[r²SCAN+D3(BJ)] monoclinic La6Bi3SbTe2 [C2/m], neutral Bi vacancy (V_Bi) (site 2 of 2), calculated in a cell of 36 atoms: density of states N(E) averaged over approximately EF ± 0.4 eV = 0.472 states/eV per atom
[TM] trigonal V3WAl2C2 [P3m1]: density of states N(E) averaged over approximately EF ± 0.2 eV = 0.545 states/eV per atom